According to r2SCAN+rVV10, a 2D sheet of Mo2 Se3 Te1 (No. 6) (number of layers: 2) (remark: doubtful) has a work function of 5.40 eV. According to MACE-MPA-0 (machine-learned potential), Ag2 Se1 Te3 Y2 (No. 164) has an elastic constant C44 of 14.25 GPa, a highest zone-centre vibration of the computed cell of 165.9 cm⁻¹, an energy of mixing from YAgSe2 and YAgTe2 in the P-3m1 structure of 6.508 meV/atom, a Poisson's ratio (Hill average) of 0.337, a longitudinal speed of sound in a polycrystal of 3.379 km/s and a transverse speed of sound in a polycrystal of 1.674 km/s. At the HSE12 level, a (001)-oriented surface of Ba1 O3 Sn2 (No. 74) (10.3 Å thick film) shows a computed smallest direct gap of 2.297 eV. At the LAK level, the V_{In}× defect (site 2 of 2) in Br6 Ca1 In2 Pb1 (No. 146) (periodic cell with 30 atoms) shows a net spin moment of the cell of 1 μB and a largest spin moment on one atom of 0.373 μB. According to HSE06 hybrid DFT, a (010)-oriented surface of Mo3 Nb2 Ti1 (No. 38) (11.4 Å thick film) has a density of states within about 0.2 eV of the Fermi level of 0.860 states/eV per atom. According to r2SCAN meta-GGA, NaCaNi4In4 (P-1) has a computed band gap of 0.00 eV. At the SG4 level, a (100)-oriented surface of Br1 Cl6 Cs2 Cu1 (No. 139) (7.5 Å thick film) shows a computed smallest direct gap of 0.888 eV. According to HSE06 hybrid DFT, KNaCuS2 (Cmc21) has a density of states within about 0.4 eV of the Fermi level of 0.345 states/eV per atom. At the r2SCAN meta-GGA level, a (111) slab of Hf3 Si1 (thickness t ≈ 7 Å) shows a work function of 4.09 eV. According to PET-MAD-S 1.6 (machine-learned potential), Hf2 Mo1 Pt1 Si2 (No. 31) has a shear modulus (Hill average) of 99.20 GPa, a Young's modulus (Hill average) of 250.7 GPa, a Poisson's ratio (Hill average) of 0.264, a longitudinal speed of sound in a polycrystal of 5.090 km/s, a transverse speed of sound in a polycrystal of 2.883 km/s and an elastic Debye temperature of 376.2 K. Experimentally, Zn2SiO4 (willemite, R-3) has a band gap of 5.4 eV. At the BEEF-vdW level, Zn₂SiO₄-V (No. 74) shows a computed widest gap near the Fermi level of 2.507 eV and a computed gap between filled and empty levels of 2.507 eV. According to GAM, a (110)-oriented surface of As1 Ni1 O4 (No. 109) (13.2 Å thick film) has an ionization potential of 7.20 eV.